Calculated properties

SrMgAu₂Ge₂ (11-20) (P-3m1) (slab thickness = 4.4 Å) was studied in DFT (r2SCAN), where its average nearest-neighbour interatomic distance equals 2.740 Å, its film thickness (nucleus to nucleus) equals 2.583 Å and its closest atom–atom distance equals 2.581 Å.